| Compound | Symmetry | Case | Method | Substitution energy [eV] |
|---|---|---|---|---|
| monoclinic Pd$_3$Te$_4$ | C2/m | selenium at the tellurium position (Se$_\text{Te}$) (4-fold site), substituted fraction x = 1/16 | PBEsol | 0.18 |